DFT results

scandium palladium silicide (Sc$_{3}$PdSi$_{3}$) in C2/m; r2SCAN; bulk modulus: 117 GPa
RbK2AlSb2 in Ibam; r2SCAN+rVV10; nearest neighbours (Al–Sb): 2.75 Å; nearest neighbours (K–Sb): 3.43 Å; nearest neighbours (Rb–Rb): 3.58 Å
NiV2O6 in P-1; r2SCAN+U shifted to the HSE06 gap; refractive index at 589 nm (at 35° from b): 2.42; refractive index at 589 nm (at 22° from c): 2.43; refractive index at 589 nm (at 5° from a): 2.60
Ba$_{2}$RhSbN in P4/mmm; r2SCAN+rVV10; electrons per atom (filled shells, Sb 5p): 4.4; band centre from the Fermi level (filled shells, Sb 5p): -1.52 eV; electrons per atom (filled shells, N 2p): 4.1; band centre from the Fermi level (filled shells, N 2p): -3.88 eV
Al2Ge2Nd in P-3m1; r2SCAN; colour CIELAB (L*): 73; colour CIELAB (a*): -1; colour CIELAB (b*): -4; colour CIELAB (C*): 4
tin tantalum sulfide (SnTaS$_{2}$) in P6$_{3}$/mmc; r2SCAN; electrons per atom (filled shells, Sn 5s): 1.7; band centre from the Fermi level (filled shells, Sn 5s): -6.57 eV; electrons per atom (filled shells, Sn 5p): 2.1; band centre from the Fermi level (filled shells, Sn 5p): -3.64 eV; electrons per atom (filled shells, Ta 5d): 4.0; electrons per atom (filled shells, S 3p): 4.5
intermetallic MgPt$_{2}$In$_{3}$ in Pmc2$_{1}$; r2SCAN; field gradient Vzz (Mg): 2.54 ×10²¹ V/m²; field gradient's asymmetry (Mg): 0.12; quadrupole coupling size (Mg): 12.2 MHz; highest NQR line (Mg): 3.66 MHz
rubidium potassium gold antimonide (Rb$_{3}$K$_{2}$AuSb$_{2}$) in R$\bar{3}$m; r2SCAN+rVV10; hole mass (in the ab plane): 3.2 m_e; hole mass (along c): 1.1 m_e